Simulation summary

LAK on r²SCAN geometries run on Li-substituted CdTe (F-43m, 6.25% Li occupancy on the Cd site, 9.0×10²⁰ cm⁻³), periodically repeated neutral impurity, at the pure host's r2SCAN+rVV10 lattice constants, SOC not included (remark: not checked against measurements) finished: theoretical band gap of the pristine host = 1.411 eV
TASK on r²SCAN geometries run on Fd-3m diamond doped to a level of 5.5×10²¹/cm³ by replacing 3.12% of its C with Sn, periodic neutral impurities, r2SCAN lattice of the undoped host, spin-orbit coupling neglected (remark: not checked against measurements) finished: theoretical band gap of the pristine host = 4.302 eV
r2SCAN meta-GGA run on Ge:MgZnO2 (Pmc2₁) at [Ge] = 6.6×10²⁰ cm⁻³, i.e. 3.12% of the Mg sites, ordered alloy phase, periodic dopants in the neutral charge state, undoped r2SCAN lattice vectors, spin-orbit effects omitted (remark: not checked against measurements) finished: theoretical band gap of the pristine host = 2.659 eV
HSE06 on r²SCAN geometries run on 4H-SiC (P63mc) with S on 1.56% of the Si sites (7.6×10²⁰ cm⁻³), periodic array of neutral dopants, site beside 4 C (hexagonal), at the undoped r2SCAN lattice, site symmetry m, no spin-orbit coupling (remark: not checked against measurements) finished: theoretical band gap of the pristine host = 3.136 eV